Simulation summary

Compound & Case & Functional & Mn 4s share of the extra electron's orbital in the relaxed anion [%] & Share of the extra electron's orbital in the relaxed anion that lies outside the free atoms' occupied shells [%] & Root-mean-square radius of the extra electron's orbital in the relaxed anion [Å] \\
\hline
gaseous Mn(EtCp) & name: (ethylcyclopentadienyl)manganese & ωB97M-V//ωB97X-D3(BJ) & 87 & 9 & 2.3 \\